Calculated properties

B3Br5C6La9 in Pmmn was studied in r²SCAN, where its La 5d electron count per atom (filled states) equals 1.9, its La 5d-band center vs. EF (occupied states) equals -3.20 eV, its La 4f electron count per atom (filled states) equals 0.2, its La 4f-band center vs. EF (occupied states) equals -2.88 eV, its B 2p electron count per atom (filled states) equals 2.2 and its C 2p electron count per atom (filled states) equals 3.1.
Ag3GaMg2 in Cmmm was studied in r²SCAN, where its Ag 4d electron count per atom (filled states) equals 9.8, its Ag 4d-band center vs. EF (occupied states) equals -5.54 eV, its Ga 4s electron count per atom (filled states) equals 1.5, its Ga 4s-band center vs. EF (occupied states) equals -6.42 eV, its Ga 4p electron count per atom (filled states) equals 3.0 and its Ga 4p-band center vs. EF (occupied states) equals -3.17 eV.
Within r²SCAN, copper(II) niobate in Pbcn is found to have a Cu 3d electron count per atom (filled states) of 9.2, an occupied Cu 3d band centre relative to the VBM of -1.91 eV, a Nb 4d electron count per atom (filled states) of 2.5, an occupied Nb 4d band centre relative to the VBM of -4.27 eV, an O 2p electron count per atom (filled states) of 4.9 and an occupied O 2p band centre relative to the VBM of -3.15 eV.
Ni3Ga4 in Ia-3d was studied in r²SCAN, where its Ni 3d electron count per atom (filled states) equals 8.9, its Ni 3d-band center vs. EF (occupied states) equals -2.36 eV, its Ga 4s electron count per atom (filled states) equals 1.1, its Ga 4s-band center vs. EF (occupied states) equals -7.57 eV, its Ga 4p electron count per atom (filled states) equals 2.3 and its Ga 4p-band center vs. EF (occupied states) equals -4.53 eV.
In7Ga3 in P-1 was studied in r²SCAN, where its In 5s electron count per atom (filled states) equals 1.2, its In 5s-band center vs. EF (occupied states) equals -4.93 eV, its In 5p electron count per atom (filled states) equals 1.7, its In 5p-band center vs. EF (occupied states) equals -3.54 eV, its Ga 4s electron count per atom (filled states) equals 1.2 and its Ga 4s-band center vs. EF (occupied states) equals -5.84 eV.
Within r2SCAN+rVV10, C14H12ClNO2 in P-1 is found to have a N 2p electron count per atom (filled states) of 3.6, an occupied N 2p band centre relative to the VBM of -5.90 eV, a Cl 3p electron count per atom (filled states) of 5.1 and an occupied Cl 3p band centre relative to the VBM of -3.75 eV.
Within r²SCAN, ordered Mg2IrGe0.5Si0.5 in P-6m2 is found to have a Si 3p electron count per atom (filled states) of 3.4 and a Si 3p-band center vs. EF (occupied states) of -3.66 eV.
Within r2SCAN+rVV10, As3Cr2Cu2O in P4/nmm is found to have a Cr 3d electron count per atom (filled states) of 4.7, a Cr 3d-band center vs. EF (occupied states) of -2.33 eV, a Cu 3d electron count per atom (filled states) of 9.7, a Cu 3d-band center vs. EF (occupied states) of -3.42 eV, an As 4s electron count per atom (filled states) of 1.8 and an As 4s-band center vs. EF (occupied states) of -11.09 eV.